formula  symmetry  theory  remark  magnetization M [μB/atom]
cubic LiPdZn2  Fm-3m  r²SCAN  -  0.0
Na6MgCl8  Fm-3m  r²SCAN  -  0.0
rhombohedral RaPoO3  R3c  r2SCAN+rVV10  -  0.0
cubic LiTiAl6  Fm-3m  r²SCAN  -  0.0
monoclinic Nb2Te6I  P21/c  r2SCAN+rVV10  -  0.0
orthorhombic PbSn2Cl6  P212121  r2SCAN+rVV10  -  0.0
tetragonal Pt3In4  P4/mmm  r²SCAN  -  0.0
tetragonal Ba2OTe  I-42d  r2SCANh  -  0.0
tetragonal RbPd4AuP2  I4/mmm  r²SCAN  -  0.0
tetragonal LaPtSi3  I4mm  r2SCAN+rVV10  -  0.0
Li3In  P4/mmm  LDA  -  0.0
trigonal K5Sn2Bi2H3  P3m1  rev-vdW-DF2  -  0.0
MnNiAs2  P-3m1  r²SCAN  -  0.0
cubic TiCrRh2  Fm-3m  GGA-PBE  -  1.0
tetragonal MgClF  P4/nmm  r²SCAN  -  0.0
trigonal K2Rh3S6  P-31m  r²SCAN  -  0.0
tetragonal PrPdIn5  P4/mmm  r2SCAN+rVV10  4f moments left out  0.0
triclinic Rb2Ga12Se13  P1  r2SCAN+rVV10  -  0.0
tetragonal ScIn(PO4)2  I-4m2  r²SCAN  -  0.0
LiAg6In  Fm-3m  r²SCAN  -  0.0
tetragonal BaCuS2  P4/nmm  r2SCAN+rVV10  -  0.0
orthorhombic LaMgO(BO3)  Pnma  HSE  -  0.0
tetragonal SrCu2As2  I4/mmm  r²SCAN  -  0.0
orthorhombic LiMg2HgIn2  Pmma  r²SCAN  -  0.0
trigonal Cd3Ti4S8Cl6  P-3  r2SCAN+D4  -  0.0
monoclinic CuNbOCl4  C2  r2SCAN+rVV10  -  0.0
hexagonal LiLuSi  P-62m  r²SCAN  -  0.0
tetragonal LiB3  P4/mbm  r²SCAN  -  0.0
orthorhombic Rb2BaHg2F4  Cmmm  r2SCAN+rVV10  -  0.0
K2TlAsS3  Cm  r²SCAN  -  0.0
tetragonal CsTlCl4  I41/a  r2SCAN+rVV10  -  0.0
hexagonal CaSn2  P63mc  r²SCAN  -  0.0